compound; symmetry; functional; result; lab value
TlHgCl3; Pnma; r2SCAN+rVV10 shifted to the HSE06 gap; "long-wavelength refractive index 2.08; ion-clamped dielectric constant 4.33; refractive index at 589 nm 2.16; Δn (long-wavelength limit) 0.126; 589 nm birefringence 0.147; Abbe no. 19"; -
O6P2Sr; P2_1/c, monoclinic; r2SCAN shifted to the HSE06 gap; "long-wavelength refractive index 1.57; ion-clamped dielectric constant 2.47; refractive index at 589 nm 1.58; Δn (long-wavelength limit) 0.033; 589 nm birefringence 0.034; Abbe no. 82"; O6P2Sr (amorphous): refractive index 1.5614 (at 546 nm, metaphosphate glass)
Cs2K3NpO6; C2/m, monoclinic; r2SCAN shifted to the HSE06 gap; "long-wavelength refractive index 1.80; ion-clamped dielectric constant 3.23; refractive index at 589 nm 1.84; Δn (long-wavelength limit) 0.010; 589 nm birefringence 0.013; Abbe no. 24"; -
I6NaTl5; C2/m, monoclinic; r2SCAN+rVV10 shifted to the HSE06 gap; "long-wavelength refractive index 2.31; ion-clamped dielectric constant 5.36; refractive index at 589 nm 2.48; Δn (long-wavelength limit) 0.016; 589 nm birefringence 0.021; Abbe no. 10"; -
Al2Br8Ge; C2/m, monoclinic; r2SCAN+rVV10 shifted to the HSE06 gap; "long-wavelength refractive index 1.94; ion-clamped dielectric constant 3.77; refractive index at 589 nm 2.01; Δn (long-wavelength limit) 0.093; 589 nm birefringence 0.106; Abbe no. 20"; -
AuH3Rb; I4/mmm, tetragonal; r2SCAN shifted to the HSE06 gap; "long-wavelength refractive index 2.16; ion-clamped dielectric constant 4.68; refractive index at 589 nm 2.34; Δn (long-wavelength limit) 0.214; 589 nm birefringence 0.327; Abbe no. 7.6"; -
C10H22N2O; C2/c, monoclinic; r2SCAN+rVV10 shifted to the HSE06 gap; "long-wavelength refractive index 1.60; ion-clamped dielectric constant 2.57; refractive index at 589 nm 1.62; Δn (long-wavelength limit) 0.012; 589 nm birefringence 0.013; Abbe no. 65"; -
As4CdGa4Se; R3m, rhombohedral; r2SCAN shifted to the HSE06 gap; "long-wavelength refractive index 3.17; ion-clamped dielectric constant 10.0; refractive index at 589 nm 3.61; Δn (long-wavelength limit) 0.011; 589 nm birefringence 0.007; threshold energy for direct absorption of 1 per micrometer 1.23 eV"; -
Cs3F8KRb4; R-3m, rhombohedral; r2SCAN shifted to the HSE06 gap; "long-wavelength refractive index 1.47; ion-clamped dielectric constant 2.16; refractive index at 589 nm 1.48; Δn (long-wavelength limit) 0.001; 589 nm birefringence 0.001; Abbe no. 83"; -
F6NaTlZn2; P4/mmm, tetragonal; r2SCAN shifted to the HSE06 gap; "long-wavelength refractive index 1.65; ion-clamped dielectric constant 2.74; refractive index at 589 nm 1.68; Δn (long-wavelength limit) 0.009; 589 nm birefringence 0.011; Abbe no. 40"; -
C6H8N4O2; P21/c; r2SCAN+rVV10 shifted to the HSE06 gap; "long-wavelength refractive index 2.38; ion-clamped dielectric constant 5.66; Δn (long-wavelength limit) 0.859; 589 nm birefringence 3.111; threshold energy for direct absorption of 1 per micrometer 1.23 eV; computed excess of the optical onset over the energy gap 0.04 eV"; -
AmCa2NbO6; Pc, monoclinic; r2SCAN shifted to the HSE06 gap; "long-wavelength refractive index 2.00; ion-clamped dielectric constant 3.98; refractive index at 589 nm 2.04; Δn (long-wavelength limit) 0.033; 589 nm birefringence 0.035; Abbe no. 27"; -
As2Cu; P2_1/c, monoclinic; r2SCAN shifted to the HSE06 gap; "long-wavelength refractive index 4.16; ion-clamped dielectric constant 17.3; refractive index at 589 nm 5.12; Δn (long-wavelength limit) 0.443; 589 nm birefringence 0.862; threshold energy for direct absorption of 1 per micrometer 1.23 eV"; -
Tl2PbCuF6; P-1; r2SCAN shifted to the HSE06 gap; "long-wavelength refractive index 1.77; ion-clamped dielectric constant 3.13; refractive index at 589 nm 1.80; Δn (long-wavelength limit) 0.053; 589 nm birefringence 0.062; Abbe no. 38"; -
Br5Cs4In; I4, tetragonal; r2SCAN+rVV10 shifted to the HSE06 gap; "long-wavelength refractive index 1.76; ion-clamped dielectric constant 3.09; refractive index at 589 nm 1.81; Δn (long-wavelength limit) 0.011; 589 nm birefringence 0.018; Abbe no. 19"; -
Br3Cu2Tl; Cmcm, orthorhombic; r2SCAN+rVV10 shifted to the HSE06 gap; "long-wavelength refractive index 2.14; ion-clamped dielectric constant 4.59; refractive index at 589 nm 2.23; Δn (long-wavelength limit) 0.084; 589 nm birefringence 0.105; Abbe no. 17"; -
C2Fe2Li5O14P2; P1, triclinic; r2SCAN+U shifted to the HSE06 gap; "long-wavelength refractive index 1.70; ion-clamped dielectric constant 2.88; refractive index at 589 nm 1.73; Δn (long-wavelength limit) 0.104; 589 nm birefringence 0.123; threshold energy for direct absorption of 1 per micrometer 3.28 eV"; -
F2Ga; C2/c, monoclinic; r2SCAN shifted to the HSE06 gap; "long-wavelength refractive index 1.73; ion-clamped dielectric constant 2.98; refractive index at 589 nm 1.77; Δn (long-wavelength limit) 0.047; 589 nm birefringence 0.065; Abbe no. 23"; -
apatite-type Ba2FLa3O12Si3; -; r2SCAN shifted to the HSE06 gap; "long-wavelength refractive index 1.76; ion-clamped dielectric constant 3.11; refractive index at 589 nm 1.78; Δn (long-wavelength limit) 0.007; 589 nm birefringence 0.007; Abbe no. 59"; -
Na2CaPbF6; R3; r2SCAN shifted to the HSE06 gap; "long-wavelength refractive index 1.53; ion-clamped dielectric constant 2.35; refractive index at 589 nm 1.55; Δn (long-wavelength limit) 0.004; 589 nm birefringence 0.004; Abbe no. 45"; -
C14H12CdN6O2S2; P2_1/c, monoclinic; r2SCAN+rVV10 shifted to the HSE06 gap; "long-wavelength refractive index 1.83; ion-clamped dielectric constant 3.36; refractive index at 589 nm 1.89; Δn (long-wavelength limit) 0.302; 589 nm birefringence 0.330; Abbe no. 21"; -
As2HgO8Zr; C2/m, monoclinic; r2SCAN shifted to the HSE06 gap; "long-wavelength refractive index 1.77; ion-clamped dielectric constant 3.14; refractive index at 589 nm 1.80; Δn (long-wavelength limit) 0.100; 589 nm birefringence 0.108; Abbe no. 41"; -
AgCl3CsLi; Cmcm, orthorhombic; r2SCAN+rVV10 shifted to the HSE06 gap; "long-wavelength refractive index 1.74; ion-clamped dielectric constant 3.02; refractive index at 589 nm 1.76; Δn (long-wavelength limit) 0.022; 589 nm birefringence 0.025; Abbe no. 41"; -
HgO6Pb2S; P-1, triclinic; r2SCAN+rVV10 shifted to the HSE06 gap; "long-wavelength refractive index 2.02; ion-clamped dielectric constant 4.07; refractive index at 589 nm 2.07; Δn (long-wavelength limit) 0.095; 589 nm birefringence 0.100; Abbe no. 26"; -
Li4Lu2O5; Cmmm, orthorhombic; r2SCAN shifted to the HSE06 gap; "long-wavelength refractive index 1.79; ion-clamped dielectric constant 3.21; refractive index at 589 nm 1.82; Δn (long-wavelength limit) 0.006; 589 nm birefringence 0.008; Abbe no. 42"; -
F12HfNa6; P-1, triclinic; r2SCAN shifted to the HSE06 gap; "long-wavelength refractive index 1.59; ion-clamped dielectric constant 2.54; refractive index at 589 nm 2.45; Δn (long-wavelength limit) 0.534; 589 nm birefringence 2.309; threshold energy for direct absorption of 1 per micrometer 2.11 eV"; -
CaCr2O6S2Sr4; P-4m2, tetragonal; r2SCAN shifted to the HSE06 gap; "long-wavelength refractive index 2.01; ion-clamped dielectric constant 4.04; refractive index at 589 nm 2.06; Δn (long-wavelength limit) 0.031; 589 nm birefringence 0.028; Abbe no. 25"; -
Cr2MoSi6; C222, orthorhombic; r2SCAN shifted to the HSE06 gap; "long-wavelength refractive index 4.67; ion-clamped dielectric constant 21.8; refractive index at 589 nm 6.45; Δn (long-wavelength limit) 0.278; 589 nm birefringence 1.986; threshold energy for direct absorption of 1 per micrometer 1.54 eV"; -
CoCsF6V; P-1, triclinic; r2SCAN+U shifted to the HSE06 gap; "long-wavelength refractive index 1.51; ion-clamped dielectric constant 2.29; refractive index at 589 nm 1.52; Δn (long-wavelength limit) 0.032; 589 nm birefringence 0.034; Abbe no. 62"; -
AgCl6INa2; P1, triclinic; r2SCAN+rVV10 shifted to the HSE06 gap; "long-wavelength refractive index 2.24; ion-clamped dielectric constant 5.03; refractive index at 589 nm 2.93; Δn (long-wavelength limit) 0.989; 589 nm birefringence 2.400; threshold energy for direct absorption of 1 per micrometer 1.82 eV"; -
MnS4V2; C2/m, monoclinic; r2SCAN shifted to the HSE06 gap; "long-wavelength refractive index 3.24; ion-clamped dielectric constant 10.5; refractive index at 589 nm 3.61; Δn (long-wavelength limit) 0.381; 589 nm birefringence 0.509; threshold energy for direct absorption of 1 per micrometer 1.57 eV"; -
Dy2ZrS5; Pnma; r2SCAN shifted to the HSE06 gap; "long-wavelength refractive index 2.81; ion-clamped dielectric constant 7.90; refractive index at 589 nm 3.06; Δn (long-wavelength limit) 0.069; 589 nm birefringence 0.106; threshold energy for direct absorption of 1 per micrometer 2.50 eV"; -